First-principles data

According to HSE06, ordered Sr₀.₅Ca₀.₅Cu₂Al₃ (#191) (remark: doubtful: it includes the strain energy of another functional's geometry) has an E_mix (ref. SrCu₂Al₃ and CaCu₂Al₃, both P6/mmm) of 1.899 meV/atom.